Compound, Symmetry, Method, Result
Sr2Ag3Al4Si, P-4m2, r2SCAN meta-GGA, Sr 4d contribution to N(E_F) in states per eV per Sr atom 0.50; Ag 4d contribution to N(E_F) in states per eV per Ag atom 0.067; Al 3p contribution to N(E_F) in states per eV per Al atom 0.50; Si 3p contribution to N(E_F) in states per eV per Si atom 0.27
Ag2AuAl, P4/nmm, r2SCAN meta-GGA, Ag 4d contribution to N(E_F) in states per eV per Ag atom 0.045; Au 5d contribution to N(E_F) in states per eV per Au atom 0.083; Al 3p contribution to N(E_F) in states per eV per Al atom 0.31
TiFeGe2, Pbam, r2SCAN meta-GGA, Ti 3d contribution to N(E_F) in states per eV per Ti atom 0.80; Fe 3d contribution to N(E_F) in states per eV per Fe atom 0.74; Ge 4s contribution to N(E_F) in states per eV per Ge atom 0.028; Ge 4p contribution to N(E_F) in states per eV per Ge atom 0.16
Zr4PdSn, P4/mcc, r2SCAN meta-GGA, Zr 4d contribution to N(E_F) in states per eV per Zr atom 1.17; Pd 4d contribution to N(E_F) in states per eV per Pd atom 0.15; Sn 5s contribution to N(E_F) in states per eV per Sn atom 0.040; Sn 5p contribution to N(E_F) in states per eV per Sn atom 0.17
Sr2MgIn3, Fmmm, r2SCAN meta-GGA, Sr 4d contribution to N(E_F) in states per eV per Sr atom 0.38; In 5s contribution to N(E_F) in states per eV per In atom 0.020; In 5p contribution to N(E_F) in states per eV per In atom 0.33
La4GePSe2, P2/m, r²SCAN+rVV10, La 5d contribution to N(E_F) in states per eV per La atom 0.40; La 4f contribution to N(E_F) in states per eV per La atom 0.058; Ge 4s contribution to N(E_F) in states per eV per Ge atom 0.001; Ge 4p contribution to N(E_F) in states per eV per Ge atom 0.13; P 3p contribution to N(E_F) in states per eV per P atom 0.048; Se 4p contribution to N(E_F) in states per eV per Se atom 0.047
osmium(IV) oxide, P42/mnm, r2SCAN meta-GGA, Os 5d contribution to N(E_F) in states per eV per Os atom 0.75; O 2p contribution to N(E_F) in states per eV per O atom 0.14
Ba2InZrTe5, Cmc21, r²SCAN+rVV10, Ba 5d contribution to N(E_F) in states per eV per Ba atom 0.048; In 5s contribution to N(E_F) in states per eV per In atom 0.15; In 5p contribution to N(E_F) in states per eV per In atom 0.034; Zr 4d contribution to N(E_F) in states per eV per Zr atom 1.18; Te 5s contribution to N(E_F) in states per eV per Te atom 0.005; Te 5p contribution to N(E_F) in states per eV per Te atom 0.071